DFT results

Crystal  System  Functional  Remark  Result
OH-terminated α-cristobalite SiO2(101), 4.9 single SiOH/nm²  reaction O-Fe(C5H5)* + H2O → O-Fe(OH)* + CpH (co-reactant's ligand exchange; following O-H* + FeCp2 → O-Fe(C5H5)* + CpH; the grafted Fe is bonded to one O and one OH of the surface), periodic surface cell, 1.63 nm²  transition-state theory on RPBE//r²SCAN+rVV10  r2SCAN+rVV10 missed its lab check on barriers; this method's largest rise lies between other states  common logarithm of the rate constant in s⁻¹ for going from an intermediate over the barrier at 100 °C 4.1; common logarithm of the rate constant in s⁻¹ for going from an intermediate over the barrier at 200 °C 5.9; common logarithm of the rate constant in s⁻¹ for going from an intermediate over the barrier at 300 °C 7.0; common logarithm of the rate constant in s⁻¹ for going from an intermediate over the barrier at 400 °C 7.8
clean Si(111)-(2×2) adatom reconstruction  reaction Al(CH3)3(g) → Al(CH3)2* + CH3* (dissociative adsorption; Al(CH3)2 goes to the Si rest atom and CH3 to the Si adatom) at an adatom and the nearest rest atom (bare Si and bare Si), periodic surface cell, 1.54 nm²  transition-state theory on HSE06-D3(BJ)//r²SCAN+rVV10  r2SCAN+rVV10 missed its lab check on barriers  log₁₀ of the first-order rate constant for reaction from the adsorbed state, in s⁻¹, at 400 °C 11.3; log₁₀ of the first-order rate constant for reaction from the adsorbed state, in s⁻¹, at 600 °C 11.6; log₁₀ of the first-order rate constant for reaction from the adsorbed state, in s⁻¹, at 800 °C 11.8; log₁₀ of the first-order rate constant for reaction from the adsorbed state, in s⁻¹, at 1000 °C 11.9
hydroxyl-terminated α-Al2O3(0001), 15.3 bridging OH per nm²  reaction O-H* + Ni(iPr-amd)2 → O-Ni(iPr-amd)* + HiPr-amd (first ligand exchange; iPr-amd = N,N'-diisopropylacetamidinato), periodic surface cell, 1.37 nm²  transition-state theory on rev-vdW-DF2//r²SCAN+rVV10  r2SCAN+rVV10 missed its lab check on barriers; a higher saddle may lie on the way; a spin crossing wasn't calculated; crowded by its periodic images; the products lie above the transition state  log₁₀ of the first-order rate constant for reaction from the adsorbed state, in s⁻¹, at 100 °C -3.6; log₁₀ of the first-order rate constant for reaction from the adsorbed state, in s⁻¹, at 200 °C -0.1; log₁₀ of the first-order rate constant for reaction from the adsorbed state, in s⁻¹, at 300 °C 2.3; log₁₀ of the first-order rate constant for reaction from the adsorbed state, in s⁻¹, at 400 °C 3.9
chlorine-passivated (2×1) reconstruction of the germanium (001) surface, outside the reaction site  reaction AsH2C(CH3)3(g) → AsHC(CH3)3* + H* (dissociative adsorption) at the two atoms of one dimer (bare Ge and bare Ge), periodic surface cell, 2.56 nm²  transition-state theory on RPBE//r²SCAN+rVV10  r2SCAN+rVV10 missed its lab check on barriers  log₁₀ of the first-order rate constant for reaction from the adsorbed state, in s⁻¹, at 300 °C 4.9; log₁₀ of the first-order rate constant for reaction from the adsorbed state, in s⁻¹, at 400 °C 6.1; log₁₀ of the first-order rate constant for reaction from the adsorbed state, in s⁻¹, at 500 °C 7.0
β-Si3N4(0001) surface with 6.0 NH2/nm² and 6.0 NH/nm²  reaction N-H* + N-Zr(C5H5)(NMe2)2* → (N)2Zr(C5H5)(NMe2)* + HNMe2 (later ligand exchange; following N-H* + ZrCp(NMe2)3 → N-Zr(C5H5)(NMe2)2* + HNMe2; the grafted Zr is bonded to one NH of the surface), slab area 1.50 nm² per cell  transition-state theory on rev-vdW-DF2//r²SCAN+rVV10  r2SCAN+rVV10 missed its lab check on barriers; may be largely strain  base-10 logarithm of the rate constant in s⁻¹ for crossing the activation barrier at 100 °C 3.7; base-10 logarithm of the rate constant in s⁻¹ for crossing the activation barrier at 200 °C 5.6; base-10 logarithm of the rate constant in s⁻¹ for crossing the activation barrier at 300 °C 6.8; base-10 logarithm of the rate constant in s⁻¹ for crossing the activation barrier at 400 °C 7.6
bare β-Ga2O3(010)  ligand transfer O* + BF3 → O-BF2* + F*, which hands F to a top Ga atom (originally bonded to 3 O), 1.37 nm² cell  transition-state theory on RPBE//r²SCAN+rVV10  not checked against measurements; the surface is metastable, as it has a lower form  log10 of the first-order rate constant in s⁻¹ for reaction of the adsorbed reactant at 150 °C 11.6; log10 of the first-order rate constant in s⁻¹ for reaction of the adsorbed reactant at 250 °C 11.9; log10 of the first-order rate constant in s⁻¹ for reaction of the adsorbed reactant at 350 °C 12.1
clean InAs(111)B-2×2  reaction Ga(C2H5)3(g) → Ga(C2H5)2* + C2H5* (dissociative adsorption) at two atoms of one trimer (bare As and bare As), 1.92 nm² cell  transition-state theory on r²SCAN+rVV10  this method missed its lab check on barriers  log₁₀ of the first-order rate constant for reaction from the adsorbed state, in s⁻¹, at 400 °C 1.9; log₁₀ of the first-order rate constant for reaction from the adsorbed state, in s⁻¹, at 550 °C 3.8; log₁₀ of the first-order rate constant for reaction from the adsorbed state, in s⁻¹, at 700 °C 5.1
(NH2 + H)/AlN(10-10) at a coverage of one NH2 on each surface Al and one H on each surface N  reaction N-AlMe2* + H → N-AlMe(CH2)* + H2 (hydrogen abstraction by a radical; following N-H* + AlMe3 → N-AlMe2* + CH4; the grafted Al is bonded to one N and one NH2 of the surface), slab area 0.93 nm² per cell  transition-state theory on r²SCAN+rVV10  not checked against measurements  log10 of the first-order rate constant in s⁻¹ for barrier crossing from the adsorbed state at 100 °C 10.5; log10 of the first-order rate constant in s⁻¹ for barrier crossing from the adsorbed state at 200 °C 11.1
amorphous HfO2 at zero adsorbate coverage  etch step Br2(g) → Br (on 1 Hf and 1 O) + Br (on 1 Hf) (Br2 breaking its Br-Br bond), 1.19 nm^2 surface supercell  transition-state theory on r²SCAN+rVV10  not checked against measurements; a lower path may exist; one patch of a glass that a learned potential made  log10(k/s⁻¹) from the start of the reaction path at 25 °C 9.8; log10(k/s⁻¹) from the start of the reaction path at 250 °C 11.0; log10(k/s⁻¹) from the start of the reaction path at 600 °C 11.6
hydroxylated hexagonal La2O3(0001) (10.0 OH nm⁻²)  reaction O-H* + WF6 → O-WF5* + HF (first ligand exchange), periodic surface cell, 1.20 nm²  transition-state theory on r²SCAN+rVV10  this method missed its lab check on barriers; a higher saddle may lie on the way; a more strongly bound state lies off this path; other bonds change too  log₁₀ of the first-order rate constant for reaction from the adsorbed state, in s⁻¹, at 100 °C -0.9; log₁₀ of the first-order rate constant for reaction from the adsorbed state, in s⁻¹, at 200 °C 1.6; log₁₀ of the first-order rate constant for reaction from the adsorbed state, in s⁻¹, at 300 °C 3.3; log₁₀ of the first-order rate constant for reaction from the adsorbed state, in s⁻¹, at 400 °C 4.4
hydroxylated bixbyite In2O3(111), with 3.4 bridging OH per nm²  reaction O-H* + SnBr4 → O-SnBr3* + HBr (first ligand exchange), 1.78 nm² cell  transition-state theory on ωB97M-V//r²SCAN+rVV10  r2SCAN+rVV10 missed its lab check on barriers; a lower path may exist; the products lie above the transition state; the saddle may be that of another motion  common logarithm of the rate constant in s⁻¹ for going from an intermediate over the barrier at 100 °C -11.4; common logarithm of the rate constant in s⁻¹ for going from an intermediate over the barrier at 200 °C -6.2; common logarithm of the rate constant in s⁻¹ for going from an intermediate over the barrier at 300 °C -2.7; common logarithm of the rate constant in s⁻¹ for going from an intermediate over the barrier at 400 °C -0.3
bare Co(0001) surface  reaction W(CO)6 → W(CO)5* + CO* (dissociative adsorption), periodic surface cell, 0.84 nm²  transition-state theory on rev-vdW-DF2//r²SCAN+rVV10  r2SCAN+rVV10 missed its lab check on barriers; a barrierless path may exist; a higher saddle may lie on the way  log₁₀ of the first-order rate constant for reaction from the adsorbed state, in s⁻¹, at 100 °C -20.1; log₁₀ of the first-order rate constant for reaction from the adsorbed state, in s⁻¹, at 200 °C -13.0; log₁₀ of the first-order rate constant for reaction from the adsorbed state, in s⁻¹, at 300 °C -8.3; log₁₀ of the first-order rate constant for reaction from the adsorbed state, in s⁻¹, at 400 °C -5.0